compound  space group  method  computed E$_g$^dir [eV]
La2Ga2TeSe3  Pm  TPSSh  1.570